Computed values

2H-TaS₂ in P6₃/mmc, uniaxially strained by +3% along [11̄00] / r2SCAN+D3(BJ) / min. optical phonon freq. at Γ (imag. as negative) 24.89 cm^-1
Mg₄CuTl in I422 / HSE / N(E) within ~0.2 eV of EF 0.374 states/eV per atom
TaPd₂ in Immm / LAK (remark: doubtful: it includes the strain energy of another functional's geometry) / formation enthalpy -0.30 eV per atom
ordered YAl₀.₅In₀.₅O₃ in Cm, under biaxial strain of -3% in the (100) plane / GGA-PBEsol / min. optical phonon freq. at Γ (imag. as negative) 86.48 cm^-1